GGA-PBE predicts that F substituting for O (next to 2 Al and 2 Sc) in ScAlO3 (space group R32) (1 in 24) (remark: doubtful: the moment doesn't fit the electron count, so bands are partly filled on this k-mesh) has a net spin moment of the cell of 0.890 μB and a largest spin moment on one atom of 0.079 μB. GGA-PBE gives a Mn-on-Cu substitution in rhombohedral InCu₃O₂ (space group R3̄m, No. 166) (1/12 substitution) a density of states within about 0.4 eV of the Fermi level of 0.170 states/eV per atom, a spin polarisation near the Fermi level of -47.92 %, a net spin moment of the cell of 4.034 μB and a largest spin moment on one atom of 3.778 μB. LAK predicts that the (010) surface plane of orthorhombic In₂Ga₃P₂As₃ (space group Imm2, No. 44) (6.1 Å thick) has an electron affinity of 4.80 eV. revPBE gives the (100) surface plane of tetragonal CuAuSn (space group I4/mmm, No. 139) (8.1 Å thick) (remark: doubtful: it includes the strain energy of another functional's geometry) a surface energy of 0.58 J/m2. GGA-PBE predicts that B substituting for C in 2H-SiC (space group P63mc) (1 in 18) (remark: doubtful: it includes the strain energy of another functional's geometry) has a substitution energy of 2.22 eV. PBEsol+D3(BJ) gives a neutral In vacancy in B1 indium mononitride (periodic cell with 32 atoms) (remark: doubtful) a density of states within about 0.4 eV of the Fermi level of 0.387 states/eV per atom. r²SCAN predicts that orthorhombic Au₂SiP₂ (space group Cmcm, No. 63) (remark: doubtful: it includes the strain energy of another functional's geometry) has a formation energy of 0.16 eV/atom. GGA-PBE predicts that the (010) surface plane of orthorhombic lithium selenoindate (8.6 Å thick) has an ionization energy of 6.02 eV. r²SCAN gives pyrite-type HAlO₂ a lattice constant a of 4.755 Å. HSEsol gives the (112̄0) surface plane of trigonal HgCd₂S₂Se (space group P3m1, No. 156) (6.3 Å thick) an electron affinity of 4.03 eV. optB86b-vdW gives the (100) surface plane of low cristobalite (silicon(IV) oxide) (7.6 Å thick) an electron affinity of 2.75 eV. Measurements on SiO2 (phase not stated) find an electron affinity of 0.9 eV. r²SCAN predicts that a Sb-on-Si substitution in orthorhombic manganese silicon nitride (space group Pna2₁, No. 33) (1/8 substitution) has a substitution energy of 6.32 eV.